## the reaction SiHI3* → SiI3* + H* on Ni/Si-terminated NiSi(111)
r2SCAN+rVV10//rev-vdW-DF2 results
remark: not checked against measurements
reaction energy for separately adsorbed reactants and products: -1.69 eV

## reaction Ru(tmm)(CO)3* → Ru(tmm)(CO)2* + CO* on Ru(0001), tmm: trimethylenemethane
r2SCAN+rVV10//rev-vdW-DF2 results
remark: this method puts whole depositions too far uphill
reaction energy for separately adsorbed reactants and products: -0.80 eV

## Al(Me-amd)Cl* → AlCl* + Me-amd* on the Al/Rh-terminated RhAl(110) surface, Me-amd: N,N'-dimethylacetamidinate
r2SCAN+rVV10//rev-vdW-DF2 results
remark: this method puts whole depositions too far uphill
reaction energy for separately adsorbed reactants and products: 0.19 eV

## the reaction CH3CCHCC* → CH3CCH* + C2* on Mo(321)
RPBE//rev-vdW-DF2 results
remark: not checked against measurements
reaction energy for separately adsorbed reactants and products: -0.66 eV